r2SCAN+U predicts that SrFeTeO6 (space group P-31c) has a volume of 13.8 Å³/atom. r2SCAN gives ScHfNiIr (space group F$\bar{4}$3m, #216) a volume of 16.5 Å³/atom. r2SCAN+rVV10 predicts that C15H12Cl2N2O3 (space group Cc) has a volume of 10.2 Å³/atom. r2SCAN+rVV10 gives Ba6SbP3 (space group P21/m) a volume of 39.8 Å³/atom.